{"compound": "single Sn adatom at a triangular-microfacet step edge (B step) on the (0001) face of Zn", "method": "RPBE", "remark": "the same calculation in r2SCAN+rVV10 missed its lab check on barriers", "hopping barrier along the step's foot [eV]": 0.169, "barrier for descending the step by a hop, from its upper edge [eV]": 0.681, "barrier for descending the step by exchange, from its upper edge [eV]": 0.319}
{"compound": "single Ti adatom at a triangular-microfacet step edge (B step) on the (111) face of Pt", "method": "RPBE", "remark": "the same calculation in r2SCAN+rVV10 missed its lab check on barriers; the adatom is metastable, as it's lower once it enters or rearranges the surface; the program warned about an electronic state", "hopping barrier along the step's foot [eV]": 0.307, "barrier for descending the step by a hop, from its upper edge [eV]": 0.717, "barrier for descending the step by exchange, from its upper edge [eV]": 0.075, "Ehrlich-Schwoebel barrier by exchange (descent saddle less terrace saddle) [eV]": 0.016}